DFT results

crystal; space group; system; functional; result; expt.
AuPbY; F-43m, #216; -; r2SCAN; Bader charge on Au -1.44 e; -
CrNiO3; R-3, #148; start: HSE06; G0W0 from HSE06; "G0W0 quasiparticle band gap with an HSE06 starting point 1.71 eV; smallest same-spin direct gap from G0W0 on top of HSE06 1.96 eV; CBM spin splitting ΔE_CBM (G₀W₀/HSE06) 1.18 eV; energy separation between spin-up and spin-down valence band maxima from one-shot GW on HSE06 0.38 eV"; -
LaPt2GeSi; P4/nmm; -; r2SCAN, harmonic; "frequency of the lowest-lying optic mode at the Brillouin-zone centre (r²SCAN, imaginary taken as negative) 40 cm⁻¹; maximum Γ-point phonon frequency ω_max (r²SCAN, no non-analytic term correction) 348 cm⁻¹; lowest r2SCAN phonon frequency at zone-boundary points q = G/2 (negative if imaginary) -40 cm⁻¹; largest imaginary phonon frequency (r2SCAN, given as negative, 0 if none) -40 cm⁻¹; highest phonon frequency calculated with r2SCAN 350 cm⁻¹"; -
BeMgSe2; Cmmm, #65; -; HSE06; calculated band gap 3.9 eV; -
Cu2O2Sr; I4_1/amd, #141; -; r2SCAN; "crystal density 5.62 g/cc; cohesive energy Ec 4.58 eV per atom"; density 5.54 g/cm³ (single crystal, X-ray density, X-ray diffraction)
Be6CoNi; P4/mmm, #123; -; r2SCAN; "crystal density 4.28 g/cc; decomposition energy ΔEd (compound minus competing phases) 61 meV/atom; cohesive energy Ec 4.22 eV per atom; density of states at the Fermi level 0.29 per eV per atom"; -
FeSiTc2; Fm-3m, #225; -; PBE; atomic volume 13 A^3/atom; -
BCuS4Zn2; I-42m, #121; -; PBE; formation energy -0.6 eV per atom; -
CaGeSi; Cmcm; -; PBE; formation energy -0.3 eV per atom; -
Ge2Mn2Ti; I4/mmm, #139; -; PBE; magnetic moment per atom 0.9 Bohr magnetons per atom; -
CrMoO4; Pnc2, #30; -; r2SCAN; atomic volume 10 A^3/atom; -
Co8Fe4Y; I4/mmm, #139; transition: Curie; LDA linear response; "paramagnetic Curie temperature θp from linear-response theory 1530 K; width of the magnon spectrum calculated by linear response 846 meV; spin-wave stiffness D from linear response 471 meV Å²"; -
Be6Fe6Hf; C2/m, #12; -; r2SCAN; formation energy -0.1 eV per atom; -
LuAuOSe; Cmme; -; HSE06; calculated direct band gap 0.96 eV; -
IrBe3; Pm-3n; -; PBE; "crystal density 9.14 g/cc; decomposition energy ΔEd (compound minus competing phases) 190 meV/atom; cohesive energy Ec 4.89 eV per atom; density of states at the Fermi level 0.44 per eV per atom"; -
BPbPu3; Pm-3m, #221; -; r2SCAN; formation energy -0.3 eV per atom; -
B2NaPt2; Fddd, #70; -; PBE; formation energy -0.3 eV per atom; -
AsCl2F; P2_12_12_1, #19; -; r2SCAN+rVV10; "crystal density 2.92 g/cc; decomposition energy ΔEd (compound minus competing phases) 24 meV/atom; cohesive energy Ec 2.99 eV per atom"; -
MgNbF6; Fm-3m; -; r2SCAN; "crystal density 3.09 g/cc; cohesive energy Ec 5.15 eV per atom"; -
Lu2O5PtSr; P4/mbm, #127; -; r2SCAN+rVV10; formation energy -3.0 eV per atom; -
MnNa2Te2; P3m1, #156; -; r2SCAN; magnetic moment per atom 0.0 Bohr magnetons per atom; -
CuMnS2; I-42d, #122; double counting: fixed, kelvin: 600; PBEsol+DMFT at 600 K with a fixed double counting; magnetic-ion character at the poorer band edge in DMFT, set to 0 if gapless or if a wide band determines the gap 0.0 %; -
Ba3AlP3; Cmce; -; r2SCAN+rVV10; formation energy -1.3 eV per atom; -
As2O7Th; C2/c, #15; -; PBE; formation energy -2.0 eV per atom; -